Calculated properties

r²SCAN+U run on K3BiCo2W2O12 (space group P42/nnm) finished: density ρ = 6.90 g/cm3, energy above the lowest-energy combination of other phases = 122 meV atom⁻¹